- InGaZnO$_{4}$ (amorphous), In atom (bonded to 6 O at 2.07 to 2.43 Å), pristine structure from quench run 8: HSE06 on r2SCAN geometries (remark: such values missed their lab check, which had only other elements; a learned potential made the glass) C_Q(¹¹⁵In) -306 MHz